Compound, Case, Method, Remark, Result
W_6 on single-layer MoTe₂, "most stable configuration found, no reaction with the surface", HSE06+D3(BJ)//r2SCAN+rVV10, the same calculation in r2SCAN+rVV10 missed its lab check; rests on an intact structure that is metastable against reacting with the surface, binding energy per atom against free atoms (positive if bound) 4.97 eV; energy to split into adsorbed clusters of 4 and 2 atoms 6.15 eV
6-atom Nb cluster on the bare TiN(100) surface, "most stable configuration found, no reaction with the surface", DFT-PBEsol, "the same calculation in r2SCAN+rVV10 missed its lab check; a larger cell may hold a lower, longer shape; the program warned about an electronic state", binding energy per atom against free atoms (positive if bound) 6.35 eV
5-atom tin nucleus on the clean α-Al₂O₃(0001) surface, "most stable configuration found, no reaction with the surface", DFT-PBEsol, the same calculation in r2SCAN+rVV10 missed its lab check; the program warned about an electronic state; the flat form isn't level, binding energy per atom against free atoms (positive if bound) 3.14 eV
6-atom antimony cluster on an unsupported MoS₂ monolayer with one out of 16 upper-layer S atoms missing, "most stable configuration found, no reaction with the surface", HSE06+D3(BJ)//r2SCAN+rVV10, the same calculation in r2SCAN+rVV10 missed its lab check, binding energy per atom against free atoms (positive if bound) 2.97 eV
5-atom Sn cluster on the bare MgO(100) surface, "most stable configuration found, no reaction with the surface", DFT-PBEsol, the same calculation in r2SCAN+rVV10 missed its lab check; the program warned about an electronic state, binding energy per atom against free atoms (positive if bound) 2.92 eV
3-atom Sn cluster on the bare GaN(101̄0) surface, "most stable configuration found, no reaction with the surface", rev-vdW-DF2, the same calculation in r2SCAN+rVV10 missed its lab check; the program warned about an electronic state, binding energy per atom against free atoms (positive if bound) 3.34 eV
Ag 2-mer on clean Ge(100) reconstructed p(2×2) with buckled dimers, "most stable configuration found, no reaction with the surface", HSE06+D3(BJ)//r2SCAN+rVV10, the same calculation in r2SCAN+rVV10 missed its lab check, binding energy per atom against free atoms (positive if bound) 2.37 eV
"a 2-atom Cu cluster on Si(111), with one H on each top Si atom", "lowest form found, unreacted with the surface", HSE06+D3(BJ)//r2SCAN+rVV10, the same calculation in r2SCAN+rVV10 missed its lab check; rests on an intact structure that is metastable against reacting with the surface, binding energy per atom against free atoms (positive if bound) 1.66 eV
cluster of 6 Co atoms on the bare monoclinic HfO₂(1̄11) surface, "most stable configuration found, no reaction with the surface", HSE06+D3(BJ)//r2SCAN+rVV10, the same calculation in r2SCAN+rVV10 missed its lab check; the program warned about an electronic state; the flat form isn't level, binding energy per atom against free atoms (positive if bound) 2.50 eV; energy to split into adsorbed clusters of 4 and 2 atoms 1.45 eV
"platinum cluster containing 2 atoms, supported on ruthenium(0001)", "most stable configuration found, no reaction with the surface", DFT-PBEsol, the same calculation in r2SCAN+rVV10 missed its lab check; the program warned about an electronic state, binding energy per atom against free atoms (positive if bound) 5.98 eV
Sn_3 on single-layer WSe₂, "most stable configuration found, no reaction with the surface", rev-vdW-DF2, the same calculation in r2SCAN+rVV10 missed its lab check; the program warned about an electronic state, binding energy per atom against free atoms (positive if bound) 2.19 eV
6-atom Pt cluster on the bare AlN(101̄0) surface, "most stable configuration found, no reaction with the surface", rev-vdW-DF2, "the same calculation in r2SCAN+rVV10 missed its lab check; a larger cell may hold a lower, longer shape; the program warned about an electronic state", binding energy per atom against free atoms (positive if bound) 5.04 eV